Cd2ZnTe3 (Imm2), (100) surface, 6.7 Å film by HSE06@PBE -> ionisation energy 5.7 eV